crystal & system & functional & remark & O Bader charge (ground state) [e] & Bader charge on core-ionised O, counting the hole's positive charge [e] \\
\hline
a-HfO2 functionalized with OH at 6.7 groups/nm² & surface O atom (bonded to 2 H and Hf; donating 2 H bonds to O; 1.5 Å below the adsorbate-free surface's top heavy atom) beside adsorbed atomic S, coverage 0.84 × 10¹⁴ cm⁻² & r²SCAN on r²SCAN+rVV10 geometries & one small patch, and a learned potential made the glass; a bond of the surface opens & -1.38 & -0.86 \\